First-principles data

Compound & Symmetry & Theory & Remark & ΔE$_{mix}$ vs. I4/mmm NbGa$_{3}$ and I4/mmm NbAl$_{3}$ [meV atom⁻¹] \\
\hline
NbAl2Ga & I-4m2 & r2SCAN & doubtful: it includes the strain energy of another functional's geometry & 6.509 \\